- amorphous In-Ga-Zn-O (In:Ga:Zn = 2:1:1), Zn atom (bonded to 4 O; 3.91 Å from the defect) at an O vacancy (charge +2; the missing O was bonded to 3 In and 1 Zn; nearest metals In at 2.2 Å, In at 2.6 Å, Zn at 2.7 Å, In at 2.7 Å and In at 3.3 Å): r2SCAN (remark: such values missed their lab check; a learned potential made the glass; includes a lasting rearrangement of the glass) ⁶⁷Zn NQCC (C_Q) 24.7 MHz, η_Q 0.60
- amorphous In-Ga-Zn-O (In:Ga:Zn = 1:3:6), Zn atom (bonded to 4 O; 4.00 Å from the defect) at interstitial H (charge +1; as a hydroxyl; nearest metals Zn at 2.5 Å, Zn at 2.7 Å, In at 2.7 Å, Zn at 2.7 Å and Ga at 2.8 Å): r2SCAN (remark: such values missed their lab check; a learned potential made the glass; includes a lasting rearrangement of the glass) ⁶⁷Zn NQCC (C_Q) -17.6 MHz, η_Q 0.86
- amorphous InGaZnO4 of low density (4.75 g/cm³), Zn atom (bonded to 3 O; 3.60 Å from the defect) at an O vacancy holding one H (charge -1; as H on metal; the missing O was bonded to 2 In and 1 Zn; nearest metals In at 1.4 Å, In at 2.4 Å, Zn at 2.6 Å, Ga at 3.1 Å and In at 3.7 Å): HSE06 on r2SCAN geometries (remark: such values missed their lab check; a learned potential made the glass; metals trap two of the electrons, and in HSE06 such forms are almost never as stable as charge +1) ⁶⁷Zn NQCC (C_Q) 48.0 MHz
- amorphous In-Zn oxide (In:Zn = 1:3), Zn atom (bonded to 4 O; 3.18 Å from the defect) at interstitial H (charge -1; as H on metal; nearest metals Zn at 1.6 Å, Zn at 1.9 Å, In at 2.7 Å, Zn at 2.9 Å and Zn at 2.9 Å): HSE06 on r2SCAN geometries (remark: such values missed their lab check; a learned potential made the glass; usually not the lowest form at this charge; includes a lasting rearrangement of the glass) ⁶⁷Zn NQCC (C_Q) 20.3 MHz
- amorphous In-Ga-Zn oxide (In:Ga:Zn = 1:1:2), Zn atom (bonded to 4 O; 2.72 Å from the defect) at interstitial H (charge -1; as H on metal; nearest metals Ga at 1.6 Å, Zn at 2.1 Å, Ga at 2.6 Å, Zn at 2.7 Å and Ga at 3.1 Å): r2SCAN (remark: such values missed their lab check; a learned potential made the glass; usually not the lowest form at this charge) ⁶⁷Zn NQCC (C_Q) 23.6 MHz, η_Q 0.28
- amorphous In-Ga-Zn-O (In:Ga:Zn = 3:1:1), Zn atom (bonded to 4 O at 1.92 to 2.03 Å), non-defective cell, melt-quench realization 1: HSE06 on r2SCAN geometries (remark: such values missed their lab check; a learned potential made the glass) ⁶⁷Zn NQCC (C_Q) 14.6 MHz
- amorphous In-Ga-Zn-O (In:Ga:Zn = 4:2:3), Zn atom (bonded to 4 O; 3.95 Å from the defect) at an O vacancy holding two H (charge +2; as one H on metal and a hydroxyl; the missing O was bonded to 2 In and 2 Ga; nearest metals Ga at 1.8 Å, Ga at 2.2 Å, In at 2.4 Å, In at 2.5 Å and Zn at 3.5 Å): HSE06 on r2SCAN geometries (remark: such values missed their lab check; a learned potential made the glass) ⁶⁷Zn NQCC (C_Q) 19.8 MHz
- amorphous In-Ga-Zn-O (In:Ga:Zn = 1:1:4), Zn atom (bonded to 4 O at 1.88 to 2.01 Å), non-defective cell, melt-quench realization 2: r2SCAN (remark: such values missed their lab check; a learned potential made the glass) ⁶⁷Zn NQCC (C_Q) 15.6 MHz, η_Q 0.70